Simulation summary

InGaZnO4 with an amorphous structure, O atom (bonded to 1 Ga and 3 Zn; 3.72 Å from the defect) at interstitial H (charge -1; as a hydroxyl; nearest metals Zn at 2.6 Å, Ga at 2.7 Å, In at 2.7 Å, Zn at 2.8 Å and Ga at 2.8 Å); HSE06 on r2SCAN geometries (remark: such values missed their lab check; a learned potential made the glass; metals trap two of the electrons, and in HSE06 such forms are almost never as stable as charge +1); C_Q (e²qQ/h) of ¹⁷O: -3.46 MHz